crystal & case & method & remark & bond distance R(O–Hf) [Å] & O–Si bond length to the adsorbate [Å] \\
\hline
surface-fluorinated monoclinic HfO2(001) bearing 7.6 bridging fluorine atoms per square nanometer & surface O atom (bonded to 2 Hf, and to Si of the adsorbate; 0.4 Å below the adsorbate-free surface's top heavy atom) beside intact adsorbed SiF4, coverage 0.95 per nm² & r²SCAN+rVV10 & one of several forms of this termination; the surface is metastable, as it has a lower form; at best metastable, as a reacted form is lower & 2.08 & 1.66 \\